Within RPBE//rev-vdW-DF2, the reaction SiH3CH3* → CH3* + SiH3* on Si-terminated NbSi2(10-12) precovered with 7.8 CH3 per nm² (1.53 nm² cell) (remark: the barrier may be far too high, as the path may not begin at the reactant's lowest pose; the surface itself rearranges; the layer rearranges into a higher form than its reference, and a lower one may exist; may include a further rebuilding of the surface; only an estimate, as no saddle converged) is found to have an apparent activation barrier, referenced to the gas-phase reactant of 2.50 eV.

Within r²SCAN+rVV10, a surface O atom (bonded to Si, and to Ga of the adsorbate; 0.3 Å below the adsorbate-free surface's top heavy atom) beside the adsorbed product of the step O-GaEt2* + O3 → O-GaEt(OOOEt)* (earlier: GaEt3 binds at O-H and loses Et as C2H6) on α-cristobalite SiO2(101) with 4.9 Q³ silanols/nm² (coverage 0.61 per nm²) (remark: the product may have lower forms) is found to have a bond distance R(O–Si) of 1.59 Å and a d(O–Ga_ads) of 1.82 Å.

Within r2SCAN meta-GGA, cleavage along a (111) plane decorated with H interstitials in CoSi2 (space group #225) (fluorite-type structure, 2.05 H per nm² or 1 per 4 primitive cells of the plane, neutral cell, cut between atomic planes 1.53 Å apart, with Si outermost on both sides) (remark: not checked against measurements) is found to have a change in relaxed cleavage energy per hydrogen atom (energy of segregation from the crystal to the cleaved surface, negative means embrittlement) of -1.38 eV, a relaxed (W_sep − W_sep,pure)/W_sep,pure of -13.5 % and a relaxed work of separation W_sep (both surfaces combined) of 2.91 J/m2.

Within PBEsol on r²SCAN+rVV10 geometries, (0001)-oriented wurtzite Al0.86Sc0.14N between short-circuited nitrogen-terminated NbN(111) electrodes (8 cation planes thick, ordered alloy with zigzag chains of the rarer cation, rock-salt NbN strained to fit the film, single domain) (remark: the same calculation in HSE06 missed its lab check; an electrode reconstructed; an interface reacted) is found to have an electron Schottky barrier height with polarization pointing away from the interface of 2.72 eV, a φ_Bn at the interface where P points from the film into the electrode of 2.17 eV, a p-type Schottky barrier with polarisation pointing away from the interface of 0.41 eV and an E_F − E_V at the interface that the polarisation points towards of 0.96 eV.